First-principles data

Compound; Space group; System; Method; Remark; Computed VBM–CBM gap [eV]; experiment
AgBaSi; -; (112̄0) thin film, approximately 11 Å thick, indexed in the ordered unit cell, with Zn on the outermost Ag sites; vdW-DF3-opt1; -; 0.00; -
LaCaSe₂; I4₁/amd; (001) slab, 11.9 Å thick film; HSE06; -; 0.00; -
Ga4AlN3P2; C2; -; HSE06; -; 2.41; -
Zn₄As₇P; P1; -; PBEsol; -; 0.97; -
GaScMgSe₄; P222; -; MGGAC; -; 2.01; -
VTaHfC₂; R3m; -; PBEsol+DMFT; -; 0.00; -
Cd5S4Te; I-4m2; -; HSE06; -; 1.32; CdS0.8Te0.2 (alloy, wurtzite, P63mc): optical gap 2.0 eV (film, direct allowed transition, optical transmission)
CaWO4; I41/amd; (100) surface, 3.7 Å film; HISS; -; 6.94; -
chalcopyrite ZnGeSb₂; -; -; HSE06; -; 0.49; -
vanadium digermanide; I4/mmm; (100) slab, 6.5 Å thick film; HSEsol; -; 0.00; -
In₂Ti₆N; P3̄m1; (101̄0) slab, 20.4 Å thick film; HSE06; -; 0.00; -
antifluorite rubidium monoxide; -; (110) slab, 14.2 Å thick film; HISS; -; 2.21; -
MoHf₅N₆; P6̄2m; -; PBEsol; -; 0.00; -
rock-salt chromium nitride; -; (001) slab, 6.1 Å thick film; HSE06; not the ground state; 0.00; -
NaK₂Cs₃P₃H₃; R3; -; r²SCANh; -; 1.79; -
NbYSi; I4/mmm; -; HISS; -; 0.00; -
Pd₃Ca₂; P4/mbm; (100) slab, 14.0 Å thick film; HSE06; -; 0.00; -
CuPtSc; I4mm; (100) slab, 6.7 Å thick film; MVS; -; 0.00; -
Zr2MoGe2; P4/mbm; (100) surface, 6.8 Å film; PBEsol; -; 0.00; -
InYSe₃; P3m1; two-dimensional (2D) nanosheet, 3L; r²SCAN+D3(BJ); -; 0.00; -
InNi₂Zr₂; Cmmm; (110) slab, 3.8 Å thick film; LDA; -; 0.00; -
Ag₅Au; P4/mmm; (110) slab, 6.1 Å thick film; HISS; -; 0.00; -
cesium hexafluorobromate; R3̄; -; B1WC; -; 5.43; -
Ga3N2P; Imm2; -; HSE06; -; 0.96; -
LiBa2AgP2; P-6m2; (11-20) surface, 11.1 Å film; HSE06; -; 1.15; -
PtTa₄; I4/m; (100) slab, 3.5 Å thick film; HSE06; -; 0.00; -
Zn₂Pt₃V; P4/mmm; (110) slab, 7.8 Å thick film; HSE06; -; 0.00; -
CoI3; C2/m; sheet, 3 layers; revTPSS; -; 0.84; -
RhTa; P4/mmm; -; r²SCAN+SOC; -; 0.00; RhTa (phase not stated): band gap 0 eV (a metal, no gap)
Mg2ZnHg7S6Se4; C2; -; N12; -; 0.30; -
NiTe; R3m; sheet, 3 layers; LDA; -; 0.00; -
CoNi5; P-6m2; (11-20) surface, 4.9 Å film; r2SCAN; -; 0.00; -